Y4O (Pm-3m), Cl substituting for O, 1 in 8 by HSE06 hybrid DFT => density of states within about 0.4 eV of the Fermi energy 1.024 states/eV per atom